Calculated properties

gaseous TaCl4(NHMe), name: tetrachloro(methylamido)tantalum
functional: G0W0@ωB97X-D3(BJ)//ωB97X-D3(BJ)
remark: not checked against measurements
binding energy of occupied level 7 (counted from the highest, with levels of like energy grouped): 13.1 eV
binding energy of occupied level 8 (counted from the highest, with levels of like energy grouped): 13.5 eV
binding energy of occupied level 9 (counted from the highest, with levels of like energy grouped): 13.5 eV
binding energy of occupied level 10 (counted from the highest, with levels of like energy grouped): 13.7 eV
binding energy of occupied level 11 (counted from the highest, with levels of like energy grouped): 14.0 eV
binding energy of occupied level 12 (counted from the highest, with levels of like energy grouped): 14.4 eV

gaseous W(CO)4(py), name: tetracarbonyl(pyridine)tungsten
functional: G0W0@ωB97X-D3(BJ)//ωB97X-D3(BJ)
remark: not checked against measurements
binding energy of occupied level 7 (counted from the highest, with levels of like energy grouped): 13.0 eV
binding energy of occupied level 8 (counted from the highest, with levels of like energy grouped): 13.5 eV
binding energy of occupied level 9 (counted from the highest, with levels of like energy grouped): 13.9 eV
binding energy of occupied level 10 (counted from the highest, with levels of like energy grouped): 14.2 eV
binding energy of occupied level 11 (counted from the highest, with levels of like energy grouped): 14.3 eV
binding energy of occupied level 12 (counted from the highest, with levels of like energy grouped): 14.9 eV

gaseous TiF4(C2H4), name: (ethylene)tetrafluorotitanium
functional: G0W0@ωB97X-D3(BJ)//ωB97X-D3(BJ)
remark: not checked against measurements
binding energy of occupied level 7 (counted from the highest, with levels of like energy grouped): 16.2 eV
binding energy of occupied level 8 (counted from the highest, with levels of like energy grouped): 16.3 eV
binding energy of occupied level 9 (counted from the highest, with levels of like energy grouped): 16.6 eV
binding energy of occupied level 10 (counted from the highest, with levels of like energy grouped): 17.2 eV
binding energy of occupied level 11 (counted from the highest, with levels of like energy grouped): 20.4 eV
binding energy of occupied level 12 (counted from the highest, with levels of like energy grouped): 25.5 eV

gaseous MoCl2(NCMe)2, name: bis(acetonitrile)dichloromolybdenum
functional: G0W0@ωB97X-D3(BJ)//ωB97X-D3(BJ)
remark: not checked against measurements
binding energy of occupied level 7 (counted from the highest, with levels of like energy grouped): 9.8 eV
binding energy of occupied level 8 (counted from the highest, with levels of like energy grouped): 10.2 eV
binding energy of occupied level 9 (counted from the highest, with levels of like energy grouped): 10.4 eV
binding energy of occupied level 10 (counted from the highest, with levels of like energy grouped): 11.0 eV
binding energy of occupied level 11 (counted from the highest, with levels of like energy grouped): 11.4 eV
binding energy of occupied level 12 (counted from the highest, with levels of like energy grouped): 13.6 eV

gaseous AlMe(OSiH3), name: methyl(siloxo)aluminium
functional: G0W0@ωB97X-D3(BJ)//ωB97X-D3(BJ)
remark: not checked against measurements
binding energy of occupied level 7 (counted from the highest, with levels of like energy grouped): 14.2 eV
binding energy of occupied level 8 (counted from the highest, with levels of like energy grouped): 15.3 eV
binding energy of occupied level 9 (counted from the highest, with levels of like energy grouped): 18.4 eV
binding energy of occupied level 10 (counted from the highest, with levels of like energy grouped): 22.2 eV
binding energy of occupied level 11 (counted from the highest, with levels of like energy grouped): 29.9 eV

gaseous RuBr(CO)3, name: bromotricarbonylruthenium
functional: G0W0@ωB97X-D3(BJ)//ωB97X-D3(BJ)
remark: not checked against measurements
binding energy of occupied level 7 (counted from the highest, with levels of like energy grouped): 10.7 eV
binding energy of occupied level 8 (counted from the highest, with levels of like energy grouped): 10.8 eV
binding energy of occupied level 9 (counted from the highest, with levels of like energy grouped): 10.8 eV
binding energy of occupied level 10 (counted from the highest, with levels of like energy grouped): 11.2 eV
binding energy of occupied level 11 (counted from the highest, with levels of like energy grouped): 15.1 eV
binding energy of occupied level 12 (counted from the highest, with levels of like energy grouped): 16.3 eV

gaseous AlMe(NMe2), name: (dimethylamido)(methyl)aluminium
functional: G0W0@ωB97X-D3(BJ)//ωB97X-D3(BJ)
remark: not checked against measurements
binding energy of occupied level 7 (counted from the highest, with levels of like energy grouped): 13.0 eV
binding energy of occupied level 8 (counted from the highest, with levels of like energy grouped): 13.8 eV
binding energy of occupied level 9 (counted from the highest, with levels of like energy grouped): 15.0 eV
binding energy of occupied level 10 (counted from the highest, with levels of like energy grouped): 15.4 eV
binding energy of occupied level 11 (counted from the highest, with levels of like energy grouped): 16.0 eV
binding energy of occupied level 12 (counted from the highest, with levels of like energy grouped): 20.1 eV

gaseous Rh(MeCp), name: (methylcyclopentadienyl)rhodium
functional: G0W0@ωB97X-D3(BJ)//ωB97X-D3(BJ)
remark: not checked against measurements
binding energy of occupied level 7 (counted from the highest, with levels of like energy grouped): 9.0 eV
binding energy of occupied level 8 (counted from the highest, with levels of like energy grouped): 10.1 eV
binding energy of occupied level 9 (counted from the highest, with levels of like energy grouped): 12.2 eV
binding energy of occupied level 10 (counted from the highest, with levels of like energy grouped): 12.4 eV
binding energy of occupied level 11 (counted from the highest, with levels of like energy grouped): 12.6 eV
binding energy of occupied level 12 (counted from the highest, with levels of like energy grouped): 12.8 eV

gaseous BCl2(hmds), name: (bis(trimethylsilyl)amino)dichloroborane
functional: G0W0@ωB97X-D3(BJ)//ωB97X-D3(BJ)
binding energy of occupied level 7 (counted from the highest, with levels of like energy grouped): 12.0 eV
binding energy of occupied level 8 (counted from the highest, with levels of like energy grouped): 13.0 eV
binding energy of occupied level 9 (counted from the highest, with levels of like energy grouped): 13.6 eV
binding energy of occupied level 10 (counted from the highest, with levels of like energy grouped): 13.9 eV
binding energy of occupied level 11 (counted from the highest, with levels of like energy grouped): 14.4 eV
binding energy of occupied level 12 (counted from the highest, with levels of like energy grouped): 14.7 eV